In the lab, Si0.5Ge0.5 (alloy, amorphous) shows an optical gap of 1.43 eV (film, hydrogenated a-Si,Ge:H, about 50 at.% Ge, magnetron sputtered, Tauc plot).
Q: What does GGA-PBEsol give for SiGe in Pmma?
A: The computed widest DOS gap near the Fermi level EF is 0.310 eV and the computed energy of the lowest unoccupied state relative to the highest occupied state is 0.310 eV.

Q: What does r²SCAN give for the strontium calcium oxide SrCa3O4 in Pm-3m, No. 221?
A: The computed widest DOS gap near the Fermi level EF is 3.901 eV and the computed energy of the lowest unoccupied state relative to the highest occupied state is 3.901 eV.

Task: estimate the GGA-PBEsol result for a neutral Te vacancy in In2STe2 in Fdd2 (30-atom cell).
Answer: computed widest DOS gap near the Fermi level EF 0.779 eV and computed energy of the lowest unoccupied state relative to the highest occupied state 0.779 eV

Task: estimate the DSH result for C_N in NaBa4B3N6 in Im-3m, No. 229 (1 of 12 replaced) (remark: doubtful: the run may have ended in a false, metastable or unconverged electronic or spin state).
Answer: computed widest DOS gap near the Fermi level EF 2.103 eV, computed energy of the lowest unoccupied state relative to the highest occupied state 0.000 eV and highest spin magnetic moment among all atomic sites 0.298 μB